Calculations on an O atom (neighbours Ga at 1.84 Å (which has 4 O), Zn at 1.98 Å (4 O), Zn at 2.04 Å (4 O), Zn at 2.21 Å (4 O)) in amorphous Ga-Zn mixed oxide with a molar Ga-to-Zn ratio of 1:1 (defect-free, quenched sample 1, 1 eV broadening, energy scale calibrated to ZnO's measured peak) with r²SCAN with half a core hole (remark: not checked against measurements; a learned potential made the glass) yield a X-ray absorption cross-section σ at O K-edge peak 1 of 2 of 1.23 Mb and an absolute height of the 2nd of 2 peaks in the oxygen K-edge absorption spectrum of 0.50 Mb. Calculations on an O atom (bonded to 1 In, 2 Ga and 1 Zn; 3.54 Å from the defect) at interstitial H (charge -1; as a hydroxyl; nearest metals Ga at 2.3 Å, Ga at 2.5 Å, In at 2.6 Å, In at 3.1 Å and In at 3.2 Å) in amorphous phase of In-Ga-Zn-O with 3:2:1 cation stoichiometry with DFT-r2SCAN (remark: not checked against measurements; a learned potential made the glass; metals trap two of the electrons, and in HSE06 such forms are almost never as stable as charge +1; includes a lasting rearrangement of the glass; without the cell's charged background, about 0.2 eV higher per unit of positive charge; with the core hole its sign may differ) yield an O 1s XPS binding energy shift (initial-state approximation) referenced to the mean of all O sites in the defect-free film of -0.04 eV and an initial-state O 1s core-level binding energy shift relative to the same atom in the defect-free structure of -0.36 eV. With DFT-HSE06, we obtain for a substitutional Si impurity at the Al site neighboring a substitutional Y impurity at the Al site in wurtzite AlN (space group P63mc, no. 186) (in its lowest form at each charge) (remark: not checked against measurements) a relaxation volume in charge state +1 with the Fermi level at the valence band maximum of 8.9 Å^3, a relaxation volume in charge state +1 with the Fermi level at the conduction band minimum of 15.9 Å^3, a formation energy shift per percent of tensile biaxial (001) strain, q = +1, at EF = EV of -133 meV/%, a strain derivative of the defect formation energy for uniaxial stress along [100] (tensile strain positive), charge state +1, EF at the VBM, minimum over defect orientations of -69 meV/% and a formation energy change per unit tensile strain under [100] uniaxial stress, highest value over orientations, q = +1, EF at the valence band maximum of -36 meV/%. Calculations on the aqueous conversion of [Ag(C2O4)2]³⁻ (roughly T-shaped, singlet, ligand bound by 3 carboxyl O) to [Ag(C2O4)2]³⁻ (tetrahedral, singlet, ligand bound by 4 carboxyl O) (ligand, in any protonation state: oxalate) with LC-ωPBE-D3(BJ)/SMD//B3LYP-D4 with no outer waters (remark: not checked against measurements) yield a ΔG⦵ at 25 °C of -1.7 kJ/mol. With RPBE on rescaled r²SCAN geometries, we obtain for F bound to the Nb vacancy in Nb2N (space group P-31m, no. 162) (F next to 3 Nb and 3 N, including the vacancy's formation, F taken from HF with release of H2, removed Nb referred to the pure element) (remark: not checked against measurements) an E_sol (no ZPE) of 2.87 eV and a solution energy E_sol with r²SCAN ZPE of 2.82 eV. With rev-vdW-DF2, we obtain for SiH3SiH2 adsorbed on Rh(211) precovered with 3.7 Si per nm² (1.07 nm² cell) (remark: a bond is so stretched that an adsorbate may be little more than its pieces; a pose with a barely broken bond is lower; an adsorbed state may be short-lived) an adsorbate net charge from Bader charge analysis of 0.64 e, a ΔΦ_ads of -0.36 eV and a highest harmonic wavenumber of the adsorbate of 2170 cm-1. Calculations on the 6 Zn atoms in amorphous phase of In-Ga-Zn-O with 10:1:1 cation stoichiometry (defect-free, quenched sample 6) with LAK on r²SCAN geometries (remark: such values missed their lab check; a learned potential made the glass) yield a mean absolute ⁶⁷Zn NQCC (C_Q) over all Zn nuclei of 19.0 MHz and an average magnitude of C_Q(⁶⁷Zn) for the 4 Zn atoms bonded to 4 O of 20.1 MHz. Calculations on gaseous RuH(CO) (name: carbonylhydridoruthenium) with binary-encounter-Bethe (BEB) theory on G0W0 levels//ωB97X-D3(BJ) (remark: not checked against measurements) yield an electron-impact TICS at 50 eV of 10.4 Å², an electron-impact TICS at 70 eV of 11.0 Å², an electron-impact TICS at 100 eV of 10.7 Å², an electron-impact TICS at 200 eV of 8.72 Å², an electron-impact TICS at 500 eV of 5.26 Å² and an electron-impact TICS at 1000 eV of 3.22 Å². Calculations on the band of the Si-H stretch of SiH bonded to three Si (2 modes per cell) at the reacting site after the step PH3(g) → PH2* + H* (at two bonded surface atoms (bare Ge and bare Ge)) on otherwise H-covered Si(110) (1.3 nm² cell) with r²SCAN+rVV10 (remark: the product may have lower forms) yield a minimum harmonic wavenumber among the band's modes of 2162 cm-1 and a harmonic wavenumber of the highest mode in the band of 2168 cm-1. With r²SCAN with HSE06 band edges, we obtain for a substitutional Ir impurity at the Sn site in inverse spinel Zn2SnO4 (space group P4122, no. 91) (remark: spin-orbit coupling matters here, and is left out; less sure for a partly filled d or f shell; the host's gap may be too narrow) a (+2/+1) thermodynamic transition level above the valence band edge of 0.91 eV, a (+2/+1) thermodynamic transition level below the conduction band edge of 2.36 eV, a (+1/0) thermodynamic transition level above the valence band edge of 1.74 eV, a (+1/0) thermodynamic transition level below the conduction band edge of 1.53 eV, a (0/-1) thermodynamic transition level above the valence band edge of 2.91 eV and a (0/-1) thermodynamic transition level below the conduction band edge of 0.36 eV. Calculations on a substitutional Br impurity at the O site in cubic Sc2O3 (space group Ia-3, no. 206) with G₀W₀@r²SCAN + r²SCAN relaxation energies (remark: the host's gap may be too narrow; not converged with the cell's size; not checked against measurements) yield a (+2/+1) thermodynamic transition level above the valence band edge of 0.37 eV. With binary-encounter-Bethe (BEB) theory on G0W0 levels//ωB97X-D3(BJ), we obtain for gaseous YCl3(OH2) (name: aquatrichloroyttrium) (remark: not checked against measurements) a maximum total EI cross section of 17.3 Å² and an electron energy E_max at peak ionization cross section of 70 eV. With DD-r²SCAN + one-dimensional multiphonon theory with HSE06 coupling, we obtain for a substitutional Mg impurity at the Si site neighboring a vacancy on the O sublattice in quartz (SiO2) (space group P3221, no. 154) (net spin 0 μB at charge 0 and 1 μB at charge -1, in a metastable form at charge -1) (remark: one vibration describes it poorly; from an extrapolated curve; such values missed their lab check badly, and real capture can be far faster) a σn (direct multiphonon, 300 K, q = 0) of 4.7e-16 cm². Calculations on the reaction O-SiCl3* + H2O → O-SiCl2(OH)* + HCl (co-reactant's ligand exchange; following O-H* + SiCl4 → O-SiCl3* + HCl; the grafted Si is bonded to one O of the surface) on non-crystalline InGaZnO4 with 6.9 surface OH per nm² (1.16 nm² cell) with HSE06-D3(BJ)//r²SCAN+rVV10 (remark: r2SCAN+rVV10 missed its lab check on barriers; a lower path may exist; one patch of a glass that a learned potential made) yield an activation barrier relative to the adsorbed state of 1.36 eV, a transition-state energy relative to the separated reactants of 0.58 eV and a reverse barrier from the adsorbed products of 1.04 eV. With rev-vdW-DF2, we obtain for the reaction Co(cyclo[C(CHCH3)CHCHCHCH])* → Co* + cyclo[C(CHCH3)CHCHCHCH]* on Co/Si-terminated CoSi2(110) (remark: this method missed its lab check; the surface itself rearranges) an activation barrier relative to the adsorbed reactant of 0.65 eV. With DFT-HSE06, we obtain for a substitutional F impurity at the O site neighboring a substitutional La impurity at the Hf site in hafnon (HfSiO4) (charge -1, spin 1/2, about Cs symmetry, nucleus: O with 1 Si at 1.64 Å and 2 Hf at 2.12 to 2.17 Å, 2.88 Å from the atom with the most spin) (remark: this charge is never the stable one) a ¹⁷O Fermi contact term of -65.7 MHz, an anisotropic ¹⁷O hyperfine coupling constant b (A∥ = a + 2b) of -7.64 MHz, a CQ(¹⁷O) of -2.70 MHz, a η of 0.74, a net unpaired spin inside the atomic Voronoi polyhedron of 0.068 electrons and a s contribution to the site's PAW-sphere spin magnetisation of 0.007 electrons. With rev-vdW-DF2, we obtain for the I_Si defect 2.6 Å beneath the Si/Ti-terminated (0001) surface of Ti5Si3 (remark: this method missed its lab check on pure metals) an E_f(I_Si) vs. HI(g) − 0.5 H2(g) and solid Si of 2.16 eV. With rev-vdW-DF2, we obtain for a 4-atom platinum cluster on the bare (110) surface of rutile TiO2 (unreacted with the surface) (remark: the same calculation in r2SCAN+rVV10 missed its lab check; depends on the slab's thickness) an energy difference between heaped or upright and flat-lying structures (former minus latter) of 0.08 eV. Calculations on migration of the P interstitial in TaN (space group P-6m2, no. 187) (at rest P takes a site of N and pushes that atom out, in the fastest direction, within the (001) plane) with RPBE + harmonic transition-state theory on rescaled r²SCAN geometries and vibrations (remark: not checked against measurements; the small cell strains the interstitial, raising its energy; the small cell strains the saddle, raising its energy; a lower path may have been missed; most of the impurity would be trapped at vacancies, so a measured diffusivity would be lower) yield a log10 of the diffusion coefficient in m²/s at 100 °C of -55.0, a log10 of the diffusion coefficient in m²/s at 400 °C of -33.3, a log10 of the diffusion coefficient in m²/s at 800 °C of -23.4, an apparent activation energy of the diffusion coefficient at 400 °C of 3.58 eV and a common logarithm of the diffusion frequency factor D₀ in m²/s at 400 °C of -6.5. Calculations on a substitutional Ga impurity at the Si site neighboring a vacancy on the Si sublattice in zinc-blende Si0.5Ge0.5 (an ordered alloy, charge 0, spin 1/2, about C1 symmetry, nucleus: Si with 4 Ge at 2.39 to 2.43 Å, 5.95 Å from the atom with the most spin) with r²SCAN on HSE06 geometries yield a net unpaired spin inside the atomic Voronoi polyhedron of 0.040 electrons. Calculations on the elementary step CH3OH* → CH3O* + H* on Ru(0001) precovered with 1.3 cyclopentadienyl groups per nm² (1.59 nm² cell) with RPBE//rev-vdW-DF2 (remark: any barrier to entering the layer is left out) yield a transition-state energy referenced to the vapour-phase reactant of 0.71 eV. With r²SCAN+rVV10, we obtain for Ti replacing Al at the coincidence-site interface joining the (111) face of Al3Sc to a graphene bilayer (substituting on the most compressed Al site, one solute atom per 0.87 nm², matched at 3:16 surface cells, rotated by 30°, graphene strained by 1.8% and 1.8%) (remark: not checked against measurements; an idealized interface, with no sites tried inside the graphene) a solute segregation energy, referenced to a substitutional site in bulk Al3Sc (negative values favour segregation) of 0.02 eV. Calculations on the transition state of hydrogen in-diffusion at the aluminum-terminated NiAl(100) surface (1.5 H atoms/nm², between its most stable site on the surface and that up to 2.15 Å deep) with rev-vdW-DF2 yield a perpendicular height of hydrogen measured from the outermost atoms of the clean surface of -0.79 Å, a shortest H–Ni distance of 1.61 Å, a shortest H–Al distance of 1.87 Å and a Bader charge on H of -0.69 e. Calculations on GeH(CH3)3 + Al(CH3)3 → Ge(CH3)4 + AlH(CH3)2 (gas-phase ligand exchange) with ωB97X-D3(BJ) yield a S(products) − S(reactants) at 298 K and 1 bar of -8.4 J/(mol K) and a change in zero-point energy on reaction of -0.7 kJ/mol. Calculations on tetragonal (P42/nmc) Hf0.5Zr0.5O2 co-doped with 3.12 at.% Al and 3.12 at.% P (cation basis) (stress-free, one quasi-random Hf15Zr15AlPO64 cell) with DFT-r2SCAN (remark: the same calculation in r2SCAN+rVV10 missed its lab check; the tetragonal cell is distorted, and is tetragonal only on average; the cell is held, and may deform if free) yield a mean static relative permittivity at constant strain of 41.3, a smallest principal component of the clamped static dielectric tensor of 21.4, a second-largest principal static permittivity at constant strain of 47.2 and a highest principal static k value at fixed strain of 55.3. Calculations on the gas-phase dissociative electron attachment e⁻ + MgCp(iPr) → Mg(iPr) + Cp⁻ with r²SCAN-D4//ωB97X-D3(BJ) (remark: not checked against measurements) yield a 0 K thermochemical limit for the reaction of 1.72 eV. Calculations on one adsorbed C atom on an Hf(0001) substrate with r²SCAN+rVV10 (remark: not checked against measurements; the adatom is metastable, as it's lower once it enters or rearranges the surface; the program warned about an electronic state; the slab's magnetism may be an artefact) yield an Eb of the adatom relative to the free atom (negative = bound) of -8.250 eV. With DFT-HSE06, we obtain for a substitutional Be impurity at the Ga site neighboring a substitutional Be impurity at the Ga site in beta-Ga2O3 (space group C2/m, no. 12) (charge -1, spin 1/2, on the Ga site with 4 O at a mean 1.84 Å and the Ga site with 4 O at a mean 1.84 Å, about Cs symmetry, nucleus: O with 1 Be at 1.64 Å and 2 Ga at 1.90 to 1.93 Å, 2.7 Å from the atom with the most spin, mean of 2 alike) a ¹⁷O principal hyperfine coupling constant (smallest in magnitude) of 1.43 MHz, a ¹⁷O A-tensor eigenvalue of intermediate magnitude of 1.51 MHz, a ¹⁷O A-tensor eigenvalue of largest magnitude of -10.4 MHz and a core-polarisation term of the isotropic ¹⁷O HFCC of 3.07 MHz. With rev-vdW-DF2, we obtain for the reaction CH3CH2CH2CH* → CH3CH2CH2C* + H* on Ir(100) (remark: not checked against measurements) a reaction energy relative to isolated adsorbed species, without coadsorbate interactions of -0.82 eV. Calculations on the reaction of adsorbed Al(CH3)3 with adsorbed MoO2I2 to form adsorbed Al(CH3)3I and MoO2I on Mo(111) with RPBE//rev-vdW-DF2 (remark: this method puts whole depositions too far uphill; a bond is so stretched that an adsorbate may be little more than its pieces; a pose with a barely broken bond is lower) yield a reaction energy relative to isolated adsorbed species, without coadsorbate interactions of 1.73 eV. Calculations on the B interstitial in ordered GeSe0.25S0.75 (space group P-1, no. 2) (an ordered alloy) with r²SCAN+rVV10 (remark: this charge state isn't settled) yield a nearest-neighbour distance dNN of B (neighbour: S), charge +3 of 1.92 Å, a nearest-neighbour distance dNN of B (neighbour: S), charge +2 of 1.90 Å, a nearest-neighbour distance dNN of B (neighbour: S), charge +1 of 1.89 Å, a nearest-neighbour distance dNN of B (neighbour: S), charge -2 of 1.79 Å and a nearest-neighbour distance dNN of B (neighbour: S), charge -3 of 1.81 Å. With harmonic transition-state theory on r²SCAN+rVV10//rev-vdW-DF2, we obtain for the reaction Hf(HCl)Cp2(NH)Cl* → HfCp2(NH)Cl* + HCl* on Hf/N-terminated HfN(100) (remark: the same calculation in rev-vdW-DF2 missed its lab check on barriers; an adsorbate's ring lies on the surface, and has nearly left its metal; the barrier may be far too high, as the path may not begin at the reactant's lowest pose; a reactant or product has no intact minimum) a log10(kf/s⁻¹) at 200 °C of -9.4, a log10(kf/s⁻¹) at 300 °C of -5.4 and a log10(kf/s⁻¹) at 400 °C of -2.5.